DFT results

r2SCAN with spin–orbit coupling run on layered perovskite Li2La2Ti3O10, n-type carriers finished: peak τ-scaled power factor σS²/τ at room temperature under the constraint abs(S) ≥ 100 μV K⁻¹ = 4.4 ×10¹⁰ W/(m K² s), peak τ-scaled power factor σS²/τ at 600 K under the constraint abs(S) ≥ 100 μV K⁻¹ = 9.1 ×10¹⁰ W/(m K² s), peak τ-scaled power factor σS²/τ at 900 K under the constraint abs(S) ≥ 100 μV K⁻¹ = 22 ×10¹⁰ W/(m K² s)
HSE06 with spin–orbit coupling run on orthorhombic Mg2TiGeN4 (Pmn21), n-type carriers finished: maximum S²σ/τ at room temperature = 5.9 ×10¹⁰ W/(m K² s), maximum S²σ/τ at 600 K = 15 ×10¹⁰ W/(m K² s), maximum S²σ/τ at 900 K = 27 ×10¹⁰ W/(m K² s)